SbIn3S6 [P21/m] | r2SCAN meta-GGA | average distance between Sb and its 7 nearest neighbours: 2.882 angstrom